DFT results

Crystal  Case  Theory  Remark  Initial-state contribution to the chlorine 2p3/2 chemical shift from chlorine with 3 bonded fluorine neighbours in ClF3 vapour [eV]
Ge(100)-(2×1) with every dimer capped by one OH and one H, the OH groups aligned on one side of the row  Cl atom (in ClF, which has no bond to the surface; bonded to F) of reacted ClF3 (split into ClF (with no bond to the surface) and 2 × F (on Ge)), coverage 0.78 per nm²  r2SCAN ΔSCF on r2SCAN+rVV10 geometries  not checked against measurements; other products may be lower  -4.52